DFT results

DFT-r2SCAN run on beta-Si3N4 in P63/m, Ir on Si's site finished: dNN(Ir–N) at q = +2 = 1.84 Å, Δr(Ir) from the lattice site, q = +2 = 0.22 Å, dNN(Ir–N) at q = +1 = 1.84 Å, Δr(Ir) from the lattice site, q = +1 = 0.29 Å, dNN(Ir–N) at q = 0 = 1.88 Å, Δr(Ir) from the lattice site, q = 0 = 0.36 Å